DFT (LDA) predicts that a two-dimensional (2D) nanosheet of monoclinic ZrSnS₂Se₂ (space group Cm, #8) (2 layers thick) has a density of states within about 0.2 eV of the Fermi level of 0.193 states/eV per atom.
DFT-HSE06 predicts that a slab model of the (110) surface of Hf₂RhZn intermetallic (~9 Å thick, outermost Rh replaced by Au) has a work function of 4.48 eV.
DFT-r2SCAN predicts that the (010) surface of In3Ga2P3Sb2 (space group Cm) (4.2 Å film) has a surface energy of 0.45 J/m2.
DFT-r2SCAN gives a neutral O vacancy (next to 2 V and 1 W) in monoclinic tungsten titanium vanadium oxide W₂TiVO₈ (space group P2/m, #10) (24 atoms/cell) (remark: not the ground state) a density of states within about 0.4 eV of the Fermi level of 0.330 states/eV per atom, a spin polarisation near the Fermi level of 27.29 %, a net spin moment of the cell of 5.969 μB and a largest spin moment on one atom of 1.809 μB.
optPBE-vdW gives the (100) surface of WCo2Ni (space group I-4m2) (7.1 Å film) a net moment of 0.37 μB/atom.
DFT-r2SCAN gives cubic ordered Ta₀.₇₅Nb₀.₂₅Rh₃ (space group Im3̄m, #229) a density of states within about 0.4 eV of the Fermi level of 0.566 states/eV per atom and an energy of mixing from TaRh3 and NbRh3 in the Pm-3m structure of 0.593 meV/atom.
DFT-r2SCAN predicts that S substituting for N (site 2 of 2) in Ga7N2P2As3 (space group P1) (1 in 4) has a lattice constant a of 3.848 Å, a lattice constant b of 6.519 Å, a lattice constant c of 11.20 Å, a mean distance from the doped site to its 4 nearest neighbours of 2.455 Å and a change in volume per atom of 4.736 %.
DFT-r2SCAN predicts that P at the Mg position in orthorhombic magnesium boride MgB₄ (space group Pnma, #62) (1/8 substitution) has a lattice constant a of 5.458 Å, a lattice constant b of 4.374 Å, a lattice constant c of 7.506 Å, a mean distance from the doped site to its 5 nearest neighbours of 2.349 Å and a change in volume per atom of 0.896 %.
DFT-HSE06 gives Ti at the Sc position in monoclinic lutetium scandium aluminum oxide Lu₂ScAlO₆ (space group C2/m, #12) (1/4 substitution) a theoretical widest gap near the Fermi level of 2.905 eV, a theoretical gap between filled and empty levels of 2.683 eV, a net spin moment of the cell of 1 μB and a largest spin moment on one atom of 0.741 μB.
vdW-DF-cx predicts that Sr at the Ca position in tetragonal CaAgAsO₄ (space group I4̄, #82) (1/4 substitution) (remark: doubtful: it includes the strain energy of another functional's geometry) has a substitution energy of 0.05 eV.
MACE-MPA-0 (machine-learned potential) predicts that Ni at the Ir position (site 2 of 2) in hexagonal TiCrIr₆ intermetallic (space group P6̄m2, #187) (1/18 substitution) has a substitution energy of 0.32 eV.
DFT-HSE06 gives V substituting for Al (6-fold site) in δ-Pd2Al3 (space group P-3m1) (1 in 18) a density of states within about 0.4 eV of the Fermi level of 0.228 states/eV per atom, a spin polarisation near the Fermi level of 5.48 % and a largest spin moment on one atom of 2.310 μB.
vdW-DF-cx predicts that a neutral S vacancy in H3SBr (space group R3m) (35-atom cell, from the pure elements) (remark: doubtful: the cell isn't fully relaxed) has a defect formation energy of 1.61 eV.
MACE-MPA-0 (machine-learned potential) predicts that neutral interstitial H in trigonal cesium lanthanum lutetium sulfide Cs₂LaLuS₄ (space group P3̄m1, #164) (32-atom supercell, elemental reference states) has a defect formation energy of 1.00 eV.
DFT-HSE06 gives a (110) slab of tetragonal Ta₅WRu₄ intermetallic (space group P4/mmm, #123) (film 4.5 angstroms in thickness) a work function of 4.50 eV.
DFT-PBEsol predicts that Ga at the Al position (site 3 of 3) in orthorhombic La₂CoAl₈ intermetallic (space group Cmmm, #65) (1/24 substitution) has a lattice constant a of 6.080 Å, a lattice constant b of 6.092 Å, a lattice constant c of 11.45 Å, a mean distance from the doped site to its 3 nearest neighbours of 2.527 Å and a change in volume per atom of -0.051 %.
DFT-r2SCAN predicts that CaMgCu (space group P4/nmm) has a density of states within about 0.4 eV of the Fermi level of 0.539 states/eV per atom.
mBEEF gives monoclinic ZrMo₃C₂N₂ (space group C2/m, #12) a density of states within about 0.2 eV of the Fermi level of 0.223 states/eV per atom.
DFT-PBEsol gives TaVCo (space group P4/nbm) an energy of formation of -0.15 eV/atom.
DFT-r2SCAN predicts that a neutral Cl vacancy (next to 3 Cd) in a sheet of magnesium cadmium chloride MgCd₂Cl₆ (27 atoms/cell) has a net spin moment of the cell of 1 μB and a largest spin moment on one atom of 0.130 μB.
DFT-r2SCAN gives cubic ScZrPtPd intermetallic (space group F4̄3m, #216) a density of states within about 0.2 eV of the Fermi level of 0.795 states/eV per atom and a mean Fermi velocity of 4.642 10⁵ m/s.
r²SCAN+D4 predicts that a (100) slab of orthorhombic ordered Cd₀.₂Hg₀.₆Zn₀.₂Se (space group Imm2, #44) (film 8.5 angstroms in thickness) has an ionization energy of 5.63 eV.
r²SCAN+SOC gives Sn substituting for As in LaAuAs (space group P63/mmc) (1 in 8) a substitution energy of 0.66 eV.
DFT-PBEsol predicts that a neutral S interstitial in Y2CS (space group R-3m) (28-atom cell) has a density of states within about 0.4 eV of the Fermi level of 0.155 states/eV per atom.
rVV10 gives S substituting for Se (site 1 of 4) in Ti2NbMoSe8 (space group P1) (1 in 32) a density of states within about 0.4 eV of the Fermi level of 0.574 states/eV per atom.
HISS gives a (010) slab of monoclinic Ba₃Ag₄Sn₂ intermetallic (space group C2/m, #12) (film 7.2 angstroms in thickness) a work function of 3.21 eV.
DFT-PBEsol predicts that tetragonal iridium palladium germanide IrPdGe (space group P4/nmm, #129) has a density of states within about 0.2 eV of the Fermi level of 0.695 states/eV per atom.
DFT-r2SCAN gives a (110) slab of tetragonal Ca₃Mg₄La intermetallic (space group P4/mmm, #123) (film 13.8 angstroms in thickness) a theoretical band gap of 0.00 eV.
r²SCAN+rVV10 predicts that a sheet of InTaOBr4 (space group C2) (1 layer) has a mean electron mass of 0.53 m_e.
r²SCAN+D3(BJ) gives Mg at the Si position in SrSi2-type BaSi₂ (1/16 substitution) (remark: doubtful: it includes the strain energy of another functional's geometry) a substitution energy of 0.60 eV.
DFT (LDA) predicts that rhombohedral CaIrGaAl intermetallic (space group R3m, #160) (remark: doubtful: it includes the strain energy of another functional's geometry) has an energy of formation of -0.61 eV/atom.
PET-OMat-S (machine-learned potential) gives tetragonal niobium gallium antimonide Nb₄GaSb₂ (space group I4/mcm, #140) (remark: without LO-TO splitting) a top optical phonon of 322 cm-1.